PBEsol on HSE06 bands + SOC gives the indium nitride InN a 300 K ab-plane hole mobility μ_h of 56.63 cm2/V·s, a hole mobility along the c axis at 300 K of 41.96 cm2/V·s, a μ_h along the stress axis at 300 K of 56.63 cm2/V·s and an average hole mobility perpendicular to the stress at 300 K of 49.30 cm2/V·s. As measured, it has a hole mobility of 30 cm²/(V s) (wurtzite, 300 K).
PBEsol on HSE06 bands + SOC predicts that delafossite AgInO2 (R-3m) has a 300 K ab-plane hole mobility μ_h of 18.73 cm2/V·s, a hole mobility along the c axis at 300 K of 14.31 cm2/V·s, an average hole mobility in the strained plane at 300 K of 18.73 cm2/V·s and a μ_h (300 K, perpendicular to the strained plane) of 14.31 cm2/V·s.
PBEsol on HSE06 bands + SOC gives wurtzite BN a 300 K ab-plane hole mobility μ_h of 552.8 cm2/V·s, a hole mobility along the c axis at 300 K of 366.3 cm2/V·s, an average hole mobility in the strained plane at 300 K of 459.6 cm2/V·s and a μ_h (300 K, perpendicular to the strained plane) of 552.8 cm2/V·s. Experiment gives BN (cubic, F-43m) a hole mobility of 500 cm²/(V s) (300 K, p-type, acceptor concentration 5e18 cm-3), a hole mobility of 500 cm²/(V s) (5e+18 carriers per cm³, Hall mobility, p-type) and a hole mobility of 500 cm²/(V s) (300 K).
PBEsol on HSE06 bands + SOC predicts that ZnGeN2 (R-3m, rhombohedral) (remark: doubtful) has a 300 K ab-plane hole mobility μ_h of 51.80 cm2/V·s, a hole mobility along the c axis at 300 K of 92.25 cm2/V·s, an average hole mobility in the strained plane at 300 K of 51.80 cm2/V·s and a μ_h (300 K, perpendicular to the strained plane) of 92.25 cm2/V·s.
PBEsol on HSE06 bands + SOC gives ordered Ga0.5Al0.5P (P-4m2, tetragonal) a 300 K ab-plane hole mobility μ_h of 135.2 cm2/V·s, a hole mobility along the c axis at 300 K of 129.2 cm2/V·s, an average hole mobility in the strained plane at 300 K of 132.2 cm2/V·s and a μ_h (300 K, perpendicular to the strained plane) of 135.2 cm2/V·s.
PBEsol on HSE06 bands + SOC gives the indium aluminum nitride In2AlN3 (P-3m1, trigonal) a 300 K ab-plane hole mobility μ_h of 52.30 cm2/V·s, a hole mobility along the c axis at 300 K of 108.6 cm2/V·s, a μ_h along the stress axis at 300 K of 108.6 cm2/V·s and an average hole mobility perpendicular to the stress at 300 K of 52.30 cm2/V·s.
PBEsol on HSE06 bands + SOC predicts that ordered ZnSe0.5Te0.5 (P-4m2, tetragonal) has a 300 K ab-plane hole mobility μ_h of 183.0 cm2/V·s, a hole mobility along the c axis at 300 K of 108.5 cm2/V·s, an average hole mobility in the strained plane at 300 K of 183.0 cm2/V·s and a μ_h (300 K, perpendicular to the strained plane) of 108.5 cm2/V·s.
PBEsol on HSE06 bands + SOC predicts that ordered Sc0.5In0.5N (R3m, rhombohedral) has a 300 K ab-plane hole mobility μ_h of 35.52 cm2/V·s, a hole mobility along the c axis at 300 K of 4.718 cm2/V·s, an average hole mobility in the strained plane at 300 K of 35.52 cm2/V·s and a μ_h (300 K, perpendicular to the strained plane) of 4.718 cm2/V·s.
PBEsol on HSE06 bands + SOC predicts that InBN2 (P-4m2) has a 300 K ab-plane hole mobility μ_h of 87.06 cm2/V·s, a hole mobility along the c axis at 300 K of 82.35 cm2/V·s, an average hole mobility in the strained plane at 300 K of 84.70 cm2/V·s and a μ_h (300 K, perpendicular to the strained plane) of 87.06 cm2/V·s.
PBEsol on HSE06 bands + SOC predicts that rhombohedral Al4C3 (R-3m) has a 300 K ab-plane hole mobility μ_h of 28.26 cm2/V·s, a hole mobility along the c axis at 300 K of 10.95 cm2/V·s, an average hole mobility in the strained plane at 300 K of 28.26 cm2/V·s and a μ_h (300 K, perpendicular to the strained plane) of 10.95 cm2/V·s.
PBEsol on HSE06 bands + SOC gives the aluminum nitride AlN a 300 K ab-plane hole mobility μ_h of 26.57 cm2/V·s, a hole mobility along the c axis at 300 K of 153.3 cm2/V·s, an average hole mobility in the strained plane at 300 K of 26.57 cm2/V·s and a μ_h (300 K, perpendicular to the strained plane) of 153.3 cm2/V·s. When it is measured, the hole mobility is 14 cm²/(V s) (wurtzite, 300 K, intrinsic) and the hole mobility is 14 cm²/(V s) (298 K).
PBEsol on HSE06 bands + SOC predicts that 1T-SnS2 has a 300 K ab-plane hole mobility μ_h of 5.728 cm2/V·s, a hole mobility along the c axis at 300 K of 35.87 cm2/V·s, an average hole mobility in the strained plane at 300 K of 5.728 cm2/V·s and a μ_h (300 K, perpendicular to the strained plane) of 35.87 cm2/V·s.